DFT results

Co₂Cu [#10], (001) slab, 18.5 Å thick by DFT (PBE) -> work function φ 4.88 eV
HfTiGe₂Si₂ [#22] by PET-OMat-S (machine-learned potential) -> lowest zone-center optical phonon frequency (negative if imaginary) 115.7 cm^-1